Calculated properties

Formula, Symmetry, Case, Theory, Remark, Result
HI decomposition (HI* → H* + I*) over F-modified Mo(110) with 10.7 F adatoms per nm², -, supercell area of 1.12 nm², RPBE//rev-vdW-DF2, "an adsorbed state may be short-lived; the layer has a lower arrangement that the search missed; the layer rearranges into a higher form than its reference, and a lower one may exist; the saddle is mainly another motion than the bond's breaking; the reactant is unbound in this method, so this means little; the top lies below the separated reactants or products", "forward barrier E_a,fwd, referenced to the adsorbed reactant -0.19 eV"
ZB GaAs, -, "C interstitial (C_i), lowest-energy configuration for each charge state", HSE06, the spin is unsure, "hydrostatic strain-induced shift in formation energy for charge state q = 0 at ΔV/V = -1.5% 97 meV; hydrostatic strain-induced shift in formation energy for charge state q = 0 at ΔV/V = +1.5% -94 meV; strain-induced change in formation energy of the defect in charge state 0, most favourable orientation, (001) biaxial strain of -2% -86 meV; strain-induced change in formation energy of the defect in charge state 0, most favourable orientation, (001) biaxial strain of +2% -253 meV; change in defect formation energy at -1% strain under uniaxial stress along [110] for charge state 0, most favorable orientation -59 meV; change in defect formation energy at +1% strain under uniaxial stress along [110] for charge state 0, most favorable orientation -64 meV"
diamond-cubic Ge, Fd-3m, "Sb on Ge's site next to Sn on Ge's site, at the measured lattice, charge +1, atom: Ge with 3 Ge at 2.44 to 2.45 Å and 1 Sb at 2.61 Å, 2.6 Å from the defect", r2SCAN, -, Ge Bader charge q (ground state) 0.00 e; Bader charge difference Δq of Ge (defective minus pristine crystal) 0.00 e
GaN(0001) with Cl at three quarters of a monolayer relative to the top Ga layer, -, "ligand transfer Cl* + Hhfac → hfac* + HCl, which hands hfac to a top Ga atom (originally bonded to 3 N and 2 Cl), 1.05 nm² supercell", ωB97M-V//r2SCAN+rVV10, r2SCAN+rVV10 missed its lab check on barriers; a higher saddle may lie on the way; a lower path may exist; the polar slab has an unscreened field, energy barrier from the adsorbed state 1.09 eV; energy of the transition state relative to the isolated reactants 0.57 eV
amorphous indium gallium oxide with an atomic In:Ga ratio of 1:5, -, "O atom (bonded to 3 Ga; 2.43 Å from the defect) at an O vacancy holding one H (charge -1; as H on metal; the missing O was bonded to 3 Ga; nearest metals Ga at 1.8 Å, Ga at 1.8 Å, Ga at 2.6 Å, Ga at 3.4 Å and Ga at 3.5 Å)", LAK on r2SCAN geometries, "such values missed their lab check; a learned potential made the glass; metals trap two of the electrons, and in HSE06 such forms are almost never as stable as charge +1; includes a lasting rearrangement of the glass; the sign means little, as η is near 1", oxygen-17 quadrupolar coupling C_Q 3.29 MHz
β-Ga2O3, -, "S on the O site paired with In on the Ga site (SO–InGa), charge +1, spin 1/2, on the O site with 3 Ga at a mean 1.91 Å and the Ga site with 6 O at a mean 2.00 Å, about C1 symmetry, nucleus: O with 3 Ga at 1.89 to 2.09 Å, 2.39 Å from the atom with the most spin", DD-PBE0 on HSE06 geometries, "this charge is never the stable one; the sign means little, as η is near 1", ¹⁷O NQCC 4.47 MHz
cubic diamond (C), -, "native C interstitial (C_i), net spin moment: 1 μB for charge -1, 0 μB for charge -2, metastable defect configuration for charge -1", DD-r2SCAN, -, total mass-weighted distortion ΔQ (-1/-2) 0.28 amu^½ Å; largest shift in atomic position between the relaxed -1 and -2 charge states 0.03 angstrom
NO_ad on the iridium (111) facet already bearing Cp ligands at a surface density of 1.9 nm⁻², -, supercell area of 1.61 nm², rev-vdW-DF2, this method missed its lab check on clean surfaces; the layer has a lower arrangement that the search missed; the clean surface's cell may differ in width, change in E_ads with respect to the pristine surface (positive = less strongly bound) -0.06 eV
zinc-blende ZnS, -, "vacancy on the S sublattice paired with Cl on the S site (VS–ClS), charge +1, atom: Cl with 4 Zn at 2.50 to 2.85 Å, part of the defect", PBEsol ΔSCF on r2SCAN geometries, "such values missed their lab check, which had only other elements", Cl 2p XPS chemical shift vs. Cl on the S site (q = +1) -0.24 eV
rhombohedral LaAlO3, -, "vacancy on the Al sublattice paired with N on the O site (VAl–NO), charge state +2", r2SCAN, "such values missed their lab check, which had only other elements", "initial-state Al 2p core-level shift ΔE_B with respect to the perfect crystal for the atom at 2.6 Å from the defect centre 0.36 eV; initial-state La 3d core-level shift (ΔBE) from the pristine host for one atom in the shell 2.9 Å from the defect center, 4th of the shell's 4 site classes in descending order of value 0.04 eV; La 3d E_B(defective) − E_B(pristine), initial state only, single atom, 3rd highest value of 4 kinds of site at 2.9 Å from the defect centre 0.16 eV; La 3d BE shift vs. defect-free bulk in the initial-state approximation (single atom 2.9 Å from the defect centre, 2nd highest in value of 4 environments at this distance) 0.23 eV; initial-state La 3d BE shift vs. pristine bulk (one atom at 2.9 Å from the defect center, highest-valued of 4 distinct environments there) 0.40 eV; initial-state Al 2p core-level shift ΔE_B with respect to the perfect crystal for the atom at 4.0 Å from the defect centre 0.43 eV"
amorphous indium zinc oxide with an atomic In:Zn ratio of 2:1, -, "O atom (bonded to 4 In at 2.08 to 2.33 Å), defect-free quenched configuration #4", r2SCAN, such values missed their lab check; a learned potential made the glass, oxygen-17 quadrupolar coupling C_Q 1.82 MHz; EFG tensor asymmetry 0.64
rutile TiO2, P42/mnm, "Mg on Ti's site next to a vacancy of O, charge +1, spin 1/2, about C1 symmetry, nucleus: Ti with 5 O at 1.75 to 1.99 Å, 1.99 Å from the atom with the most spin", r2SCAN on HSE06 geometries, this charge is never the stable one, e²qQ/h of ⁴⁷Ti 55.2 MHz; atomic spin population (Voronoi partitioning) -0.033 electrons
exchange reaction HfF4(g) + SnCl4(g) → HfClF3(g) + SnCl3F(g), -, -, transition-state theory with Eckart tunneling on ωB97M-V//ωB97X-D3(BJ), "not checked against measurements; overstated, as the saddle lies below the reactants", "log₁₀ reaction probability per collision (100 °C, high-pressure limit) -6.1; log₁₀ reaction probability per collision (200 °C, high-pressure limit) -4.6; log₁₀ reaction probability per collision (300 °C, high-pressure limit) -4.0; log₁₀ reaction probability per collision (400 °C, high-pressure limit) -4.0"
"initially bare 4H-SiC(11-20), after adsorbing 11.2 HF per nm²", -, 1.07 nm² cell, r2SCAN+rVV10, "a rebuilt layer, which a real surface needn't reach", "mean Bader charge before the modification, lifted surface Si bonded to 2 F of the added atoms 2.74 e; mean net Bader charge after modification, lifted surface Si atoms bonded to 2 added F atoms 3.17 e; average length of the intact Si–C back bonds before surface modification (lifted surface Si bonded to 2 added F) 1.762 angstrom; mean d(Si–C) of intact back bonds after modification (lifted surface Si bearing 2 added F) 1.854 angstrom"
gas-phase silylation NbH3Cp2 + SiH4 → NbH3(SiH3)Cp + CpH, -, -, ωB97X-D3(BJ), -, entropy of reaction at 298 K and 1 bar 71.1 J/(mol K); ΔZPE_rxn -4.8 kJ/mol
a-InGaZnO (In:Ga:Zn = 2:1:1), -, "In atom (bonded to 6 O; 2.87 Å from the defect) at an O vacancy holding one H (charge -1; as H on metal; the missing O was bonded to 1 In, 2 Ga and 1 Zn; nearest metals Ga at 1.6 Å, Ga at 1.6 Å, Zn at 2.1 Å, In at 2.1 Å and In at 3.7 Å)", LAK on r2SCAN geometries, "such values missed their lab check, which had only other elements; a learned potential made the glass; it may ionize in a larger cell; metals trap two of the electrons, and in HSE06 such forms are almost never as stable as charge +1", ¹¹⁵In NMR quadrupolar coupling parameter C_Q -203 MHz